DFT results

Q: What does r2SCAN + Landauer transport give for Sn solute at the Σ9 (221)[1-10] STGB in fcc Rh (substituting for Rh, 1.15 solute atoms per nm²) (remark: this method missed its lab check on pure metals' clean boundaries; may not be converged)?
A: The ΔRA relative to the clean boundary is 0.055 fΩ m², the areal resistance is 0.459 fΩ m², the 1 − T̄ (T̄ = mean electron transmission probability) is 50.9 % and the Landauer conductance per unit area is 1.109 ×10¹⁵ S/m².

Task: estimate the LAK on r2SCAN geometries result for an O atom (bonded to 2 In and 2 Zn at 1.91 to 2.18 Å) in a-In-Zn-O (cation ratio In:Zn = 2:1) (defect-free, quenched sample 4) (remark: such values missed their lab check; a learned potential made the glass).
Answer: ¹⁷O QCC (C_Q) 1.70 MHz

Q: What does r2SCAN meta-GGA give for an Y_{Hf}-N_{O} pair in ordered Hf0.5Zr0.5O2 (Pc) (polar orthorhombic phase, Hf and Zr in alternate (001) planes, charge +2, on the O site with 2 Zr at 2.04 to 2.16 Å and 1 Hf at 2.13 Å)?
A: The net Bader charge of one oxygen atom located 2.3 Å from the center of the defect, for the lower-valued of 2 kinds of site there is -1.35 e, the Bader charge on a single O atom at 2.3 Å from the defect centre, the higher of 2 distinct values there is -0.90 e, the atoms-in-molecules (AIM) charge of one zirconium atom 2.4 Å from the defect's center is 2.55 e, the atoms-in-molecules (AIM) charge of one oxygen atom 2.5 Å from the defect's center is -1.33 e, the atoms-in-molecules (AIM) charge of one oxygen atom 2.6 Å from the defect's center is -1.35 e and the atoms-in-molecules (AIM) charge of one zirconium atom 2.6 Å from the defect's center is 2.63 e.

Q: What does PBEsol at r2SCAN's lattice give for an O_{F}-Na_{Ca} pair in cubic CaF2 (charge +2, Cs symmetry, local vibrational mode: the 2nd highest of 2) (remark: the structure may be metastable in r2SCAN; the structure changed as it relaxed)?
A: The harmonic vibrational frequency (72-site supercell, single k-point) is 556 1/cm.

Task: estimate the HISS + one-dimensional multiphonon theory with HSE06 coupling result for the point defect Ag_{Ga} in CuAu-I ordered In0.5Ga0.5As (net spin 0 μB at charge 0 and 1 μB at charge -1) (remark: the spin is unsure; other routes probably dominate; depends on where the coupling is taken; such values missed their lab check badly, and real capture can be far faster).
Answer: hole capture cross section by direct multiphonon emission at 300 K for the defect in charge state -1 8.7e-17 cm²

Task: estimate the HSE06 on r2SCAN geometries result for GaP (space group F-43m) doped with 7.7×10²⁰ cm⁻³ Se occupying 3.12% of the P sublattice (periodic array of neutral dopants, at the undoped r2SCAN lattice, no spin-orbit coupling) (remark: not checked against measurements).
Answer: L-valley offset from the conduction band edge in the undoped material 0.240 eV, shift of the L-point conduction band valley relative to EC after doping 0.055 eV, conduction valley offset ΔEΓ from the band edge (undoped host) 0.508 eV and doping-induced change in the conduction valley offset EΓ − Ec 0.016 eV

Task: estimate the rev-vdW-DF2//r2SCAN+rVV10 result for the reaction SnH3* + H* → SnH2* + H2(g) (elimination from an adsorbed fragment; the group's H leaves with the other site's H) at two bonded surface atoms (Si-SnH3 and Si-H) on otherwise H-terminated Si(110) (1.25 nm² cell) (remark: not checked against measurements; the path's product lies well above the lowest).
Answer: reverse activation barrier Ea,r with respect to the adsorbed products 0.08 eV

Q: What does DD-PBE0 on HSE06 geometries give for the point defect Fe_{Y} in bixbyite Y2O3 (charge -1, spin 2, on the Y site with 6 O at a mean 2.28 Å, about Ci symmetry, nucleus: O with 1 Fe at 2.23 Å and 3 Y at 2.24 to 2.30 Å, 2.23 Å from the atom with the most spin, mean of 2 alike)?
A: The ¹⁷O isotropic hyperfine coupling constant is -6.93 MHz, the anisotropic part b of the ¹⁷O hyperfine interaction (A∥ = a_iso + 2b) is -1.25 MHz, the ¹⁷O NQCC is -1.82 MHz and the Voronoi spin population of the atom is 0.041 electrons.

Q: What does HISS give for the Si_2O≡Si• center near the interface in model 2 of HfO2/SiO2 on Si(001) (0.5 Å into the Si from interface 1, the upper (001) face of Si against SiO2, total charge 0, reaction: Si• + HF → Si-F + H) (remark: one path at one site in one model; the released atom ends up bonded, not free; an end point may not be fully relaxed; not checked against measurements)?
A: The reverse activation energy is 3.29 eV.

Task: estimate the ωB97M-V//r2SCAN+rVV10 result for the etch step SF4(g) → F (on 1 Zn) + SF3 (on 1 S and 1 Zn) (SF4 breaking its S-F bond) on zinc-blende-structure ZnS(110), clean (1.22 nm² cell) (remark: not checked against measurements).
Answer: forward activation barrier starting from the adsorbed reactant 1.58 eV, transition-state energy relative to the separated reactants 0.98 eV, reverse activation energy 0.97 eV and highest overall barrier between any state and a later state on the energy profile 1.58 eV

Task: estimate the DFT-LDA result for a rutile TiO2 supercell (16 formula units) containing 1 interstitial Li plus 1 Sc substituting for Ti (lowest arrangement found, stress-free, space group P1, the ideal rutile cell's axes a ≤ b) (remark: the same calculation in PBEsol on the r2SCAN+rVV10 structure missed its lab check; the rutile cell can't hold a distortion that may lower it).
Answer: a-axis high-frequency permittivity ε∞ 6.95, ε∞ (E ∥ b) 7.00 and optical dielectric constant along the c axis 8.27

Q: What does DD-PBE0 on HSE06 geometries give for Fe on Ga's site next to interstitial N in wurtzite GaN (P63mc) (charge +2, spin 2, about C1 symmetry, nucleus: Ga with 4 N at 1.93 to 1.96 Å, 3.2 Å from the atom with the most spin, mean of 2 alike) (remark: may be spin-contaminated)?
A: The e²qQ/h for ⁶⁹Ga is -7.60 MHz and the Voronoi spin population of the atom is 0.011 electrons.

Q: What does r2SCAN meta-GGA give for an O atom (bonded to 2 In and 2 Ga; 3.91 Å from the defect) at interstitial H (charge -1; as a hydroxyl; nearest metals Ga at 2.4 Å, Ga at 2.5 Å, Ga at 2.7 Å, Ga at 2.8 Å and In at 3.2 Å) in a-In-Ga-O (cation ratio In:Ga = 1:2) (remark: such values missed their lab check; a learned potential made the glass; it may ionize in a larger cell; metals trap two of the electrons, and in HSE06 such forms are almost never as stable as charge +1)?
A: The ¹⁷O QCC (C_Q) is 2.58 MHz and the quadrupolar asymmetry is 0.15.

Task: estimate the HSE06 on r2SCAN geometries result for an O atom (neighbours Ga at 1.77 Å (which has 3 O), Zn at 1.96 Å (4 O), In at 2.19 Å (5 O); 3.48 Å from the defect) at an O vacancy (charge +2; the missing O was bonded to 1 Ga and 2 Zn; nearest metals Zn at 2.2 Å, Ga at 2.7 Å, Zn at 2.8 Å, Zn at 3.0 Å and Ga at 3.5 Å) in amorphous InGaZnO4 (cooled at 3 K/ps) (remark: such values missed their lab check; a learned potential made the glass; includes a lasting rearrangement of the glass).
Answer: ¹⁷O QCC (C_Q) -4.41 MHz and quadrupolar asymmetry 0.44

Q: What does r2SCAN meta-GGA give for an O vacancy with added NH near the interface of Al2O3 on As-terminated In0.5Ga0.5As(001) (1.0 Å into the amorphous Al2O3 from interface 1, the upper As-terminated (001) face of In0.5Ga0.5As against Al2O3) (remark: one site in one model; shallow levels aren't counted)?
A: The q (E_VBM ≤ EF ≤ E_CBM, In0.5Ga0.5As) is 0.00 e.

Task: estimate the HSE06 on r2SCAN geometries result for the O atom (of those within 4 Å) whose 1s level changes most at an O vacancy (charge +2) in amorphous In-Ga-Zn-O (In:Ga:Zn = 4:1:1) (remark: such values missed their lab check; a learned potential made the glass; some sites include a lasting rearrangement of the glass).
Answer: size of the quadrupole coupling C_Q of ¹⁷O, mean over the 5 sites where it's bonded to 3 In 5.41 MHz, size of the quadrupole coupling C_Q of ¹⁷O, mean over the 6 sites where it's bonded to 4 In 2.22 MHz and site-averaged ¹⁷O quadrupolar coupling magnitude abs(C_Q) over 4 sites bonded to 1 In, 1 Ga and 1 Zn 5.19 MHz

Task: estimate the TASK on r2SCAN geometries result for c-BN:Si (F-43m) with Si_N on 1.56% of N sites, 1.3×10²¹ cm⁻³ (periodic array of neutral dopants, at the undoped r2SCAN lattice, site symmetry 3m, no spin-orbit coupling) (remark: not checked against measurements; another form is close in energy, and other methods may prefer it).
Answer: calculated mean energy of the second-lowest minority-spin Si p level in the gap (above the valence band edge) 2.81 eV, calculated bottom of the second-lowest minority-spin Si p level in the gap (above the valence band edge) 2.65 eV, calculated top of the second-lowest minority-spin Si p level in the gap (above the valence band edge) 3.03 eV, filling of the second-lowest minority-spin Si p level in the gap 0.0 % and share on Si of the second-lowest minority-spin Si p level in the gap 27 %

Task: estimate the RPBE on r2SCAN+rVV10 geometries result for a shorted capacitor of polar (Pca21) HfO2 (001) between Co-ended CoSi2(001) electrodes (8 cation planes thick, fluorite-type CoSi2 strained to fit the film, abrupt single-domain model, polarization counted from cubic fluorite) (remark: the same calculation in HSE06 missed its lab check; the electrode is strained by up to 5.6%).
Answer: depth of the valence-band maximum below the electrode Fermi level (P toward the interface) 1.40 eV

Q: What does harmonic transition-state theory on r2SCAN+rVV10//rev-vdW-DF2 give for *CH3OH → *CH3O + *H on CH3*-precovered Ru(0001), 5.9 CH3* nm⁻² (1.02 nm² cell) (remark: the same calculation in rev-vdW-DF2 missed its lab check on clean surfaces' barriers)?
A: The 200 °C forward rate constant, log10(k/s⁻¹) is 8.5, the 300 °C forward rate constant, log10(k/s⁻¹) is 9.3, the 400 °C forward rate constant, log10(k/s⁻¹) is 9.9 and the base-10 logarithm of the per-site reverse rate constant in s⁻¹ at 300 °C and unit coverages is 3.8.

Q: What does GGA-PBEsol give for the band of the Hf-Cl stretch of Cl bonded to Hf (mixed with the Hf-O stretch of OH bonded to two Hf; one mode per cell) at the reacting site before the step O-H* + (O)2HfCl2* → (O)3HfCl* + HCl (earlier: HfCl4 binds at O-H and loses Cl as HCl, then the grafted group loses Cl as HCl to another O-H; one surface proton had also moved) on hydroxylated m-HfO2(001) (7.6 μ-OH per nm²) (1.1 nm² cell)?
A: The mean length of the bonds involved in the stretch is 2.353 Å.

Q: What does RPBE on rescaled rev-vdW-DF2 geometries give for Mo in place of one Ru atom in the top plane of the Al/Ru-terminated RuAl(110) surface (remark: the same calculation in rev-vdW-DF2 missed its lab check on pure metals)?
A: The E_f(Mo_Ru) with respect to solid Mo and Ru is 0.69 eV and the segregation energy E_seg with respect to the same type of site at a depth of 4.2 Å (negative if this site is favoured) is -0.36 eV.

Task: estimate the HSE06 hybrid DFT result for the point defect Au_{Si} in β-SiC (3C polytype, charge -1, spin 1, about C3v symmetry, nucleus: C with 3 Si at 1.83 to 1.85 Å and 1 Au at 2.14 Å, 2.14 Å from the atom with the most spin, mean of 3 alike) (remark: the ground state is unsure).
Answer: ¹³C hyperfine A-tensor eigenvalue closest to zero 3.12 MHz, A(¹³C) principal value (second largest in magnitude) 5.95 MHz, ¹³C hyperfine tensor eigenvalue with the largest absolute value 48.0 MHz and core-polarization contribution to the ¹³C isotropic hyperfine coupling constant -18.2 MHz

Task: estimate the TASK on r2SCAN geometries result for α-Ga2O3 (R-3c) with Ce on 1.56% of the Ga sites (6.5×10²⁰ cm⁻³) (periodic array of neutral dopants, at the undoped r2SCAN lattice, no spin-orbit coupling) (remark: not checked against measurements; dopant states pin the Fermi level, so the carrier count is an estimate).
Answer: scattering potential of the dopant for conduction electrons (product of cell volume and r.m.s. matrix element, wave vector change 0.59 Å⁻¹, 1.04 eV from the band edge) 32 eV Å³

Task: estimate the r2SCAN+rVV10 result for yttrium-doped tetragonal HfO2 (P42/nmc) with a dopant cation fraction of 6.25%, compensating oxygen vacancies at a site fraction of 1.56% and the dopants filling neighboring cation planes one by one along the polar phase's c direction (stress-free, Hf30Y2O63 cell) (remark: this method missed its lab check).
Answer: total energy relative to the ferroelectric orthorhombic phase (Pca21) 39.0 meV per formula unit

Task: estimate the rev-vdW-DF2 result for the elementary step *SiH3N(CH3)2 → *SiH2N(CH3)2 + *H on the Ni/Si-terminated (010) facet of NiSi in the cell setting with b < a < c (remark: this method missed its lab check).
Answer: activation energy from the adsorbed reactant 0.03 eV and ETS relative to the gas-phase reactant -1.68 eV

Task: estimate the PBEsol ΔSCF on r2SCAN+rVV10 geometries result for a surface Mg atom (bonded to 5 O, and to F of the adsorbate; level with the adsorbate-free surface's top heavy atom) beside intact adsorbed XeF2 on bare MgO(100) (coverage 0.71 per nm²) (remark: its lab check passed, but had no case like this; its calibration, in a metal, may not carry over; at best metastable, as a reacted form is lower).
Answer: Mg 2p3/2 BE (vs. E_vac of the adsorbate-free surface, one-point calibration to experiment) 53.55 eV

Q: What does LAK on r2SCAN geometries give for a Zn atom (with a share of the trapped electrons; neighbours O at 2.00, 2.08 and 2.18 Å; nearest metal Ga at 2.51 Å; 2.6 Å from the defect) at interstitial H (charge -1; as a hydroxyl; nearest metals Ga at 2.4 Å, Ga at 2.6 Å, Zn at 2.6 Å, Ga at 2.7 Å and Zn at 2.9 Å) in amorphous Ga-Zn oxide (Ga:Zn = 5:1) (remark: such values missed their lab check; a learned potential made the glass; metals trap two of the electrons; includes a lasting rearrangement of the glass)?
A: The zinc-67 quadrupolar coupling C_Q is -23.4 MHz and the quadrupolar asymmetry is 0.76.

Q: What does r2SCAN+rVV10 give for Hf0.5Zr0.5O2:Ba (Pca2₁, 3.12% cation-site substitution, 1.56% of O sites vacant for charge balance) ((001) film at +2% biaxial strain, one quasi-random Zr16Hf15BaO63 cell, lowest unconstrained path found for polarization reversal in 32 formula units) (remark: not checked against measurements; the path passes a structure below both polar states; its saddle is one of uniform reversal)?
A: The ferroelectric switching barrier is 21.1 meV per formula unit.

Task: estimate the HSE06 (partly with r2SCAN force constants) + T-matrix and Boltzmann transport result for the point defect As_{Se} in zincblende ZnSe (charge -1, no free-carrier scattering, 1e20 defects/cm³) (remark: the same calculation in r2SCAN missed its lab check on dopants that give free carriers; the defect's scattering is probably a little low; the change in the bonds probably reaches beyond the atoms calculated).
Answer: mean phonon-defect scattering rate τ⁻¹ at 0.5 THz from the force-constant perturbation VK alone 0.0015 ns⁻¹, mean phonon-defect scattering rate τ⁻¹ at 1 THz from the force-constant perturbation VK alone 0.063 ns⁻¹, mean phonon-defect scattering rate τ⁻¹ at 1.5 THz from the force-constant perturbation VK alone 1.5 ns⁻¹, mean phonon-defect scattering rate τ⁻¹ at 2 THz from the force-constant perturbation VK alone 16 ns⁻¹ and mean phonon-defect scattering rate τ⁻¹ at 3 THz from the force-constant perturbation VK alone 16 ns⁻¹

Task: estimate the transition-state theory on rev-vdW-DF2//r2SCAN+rVV10 result for the reaction S-H* + InMe3 → S-InMe2* + CH4 (first ligand exchange) on Ge(100)-(2×1) with one SH and one H per dimer, all SH on the same side of the dimer row (1.28 nm² cell) (remark: r2SCAN+rVV10 missed its lab check on barriers).
Answer: log10(k/s⁻¹) from the adsorbed state at 300 °C 7.9 and log10(k/s⁻¹) from the adsorbed state at 400 °C 8.6

Q: What does r2SCAN meta-GGA give for an O atom (bonded to 3 Ga; 3.32 Å from the defect) at interstitial H (charge -1; as H on metal; nearest metals Ga at 1.6 Å, In at 2.3 Å, Ga at 3.0 Å, In at 3.1 Å and Ga at 3.2 Å) in a-In-Ga-O (cation ratio In:Ga = 1:5) (remark: such values missed their lab check; a learned potential made the glass; usually not the lowest form at this charge)?
A: The ¹⁷O QCC (C_Q) is 4.67 MHz and the quadrupolar asymmetry is 0.86.

Task: estimate the r2SCAN+rVV10 result for Cs adatom on a freestanding h-BN monolayer (remark: a further charge may be stable).
Answer: most stable charge state for EF at midgap 1 e